First-principles data

At the r2SCAN with HSE06 band edges level, S-site Bi in cubic CdS (space group F-43m, No. 216) (in the growth that favours it most, with chemical potentials relative to the elements of 0 eV for Bi and -1.61 eV for S) (remark: an unsure finite-size correction; not checked against measurements) shows an E_form at the VBM (q = +5) of -0.13 eV, an E_form at the VBM (q = +4) of -0.08 eV and an E_form at the VBM (q = +3) of -0.11 eV. According to HSE06 hybrid DFT, B-site K in Al7BN8 (space group Cm, No. 8) (an ordered alloy, with the pure elements as reservoirs) (remark: not checked against measurements) has an E_form at the VBM (q = +4) of 3.99 eV, an E_form at the VBM (q = +3) of 4.21 eV, an E_form at the VBM (q = +1) of 5.09 eV, an E_form at the VBM (q = 0) of 5.84 eV and an E_form at the VBM (q = -1) of 6.96 eV.